Crystal & Space group & Functional & Result \\
\hline
NbV3Pd12 & P4/mmm & r2SCAN & average volume per atom 15 Å³/atom \\
BaSe2O5 & P21/c & r2SCAN & mean Ba Bader volume 24.7 Å3; mean Se Bader volume 14.6 Å3; mean O Bader volume 15.5 Å3 \\